Computed values

crystal & system & method & remark & ¹⁷O C_Q [MHz] & η_Q \\
\hline
InGaZnO4 with an amorphous structure & O atom (bonded to 1 In, 1 Ga and 2 Zn; 3.95 Å from the defect) at an O vacancy holding one H (charge +1; as H on metal; the missing O was bonded to 1 In, 1 Ga and 2 Zn; nearest metals Ga at 1.9 Å, Zn at 2.3 Å, Zn at 2.4 Å, In at 2.5 Å and Zn at 3.2 Å) & r2SCAN meta-GGA & such values missed their lab check; a learned potential made the glass; the sign means little, as η is near 1 & 3.13 & 0.90 \\